{"formula": "Ga₂RbCsO₄", "sg": "I-4, tetragonal", "xc": "PBEsol", "orientationally averaged electronic relative permittivity εr,∞": 3.491, "long-wavelength index of refraction (isotropic average)": 1.869, "refractive index difference ne − no": -0.028}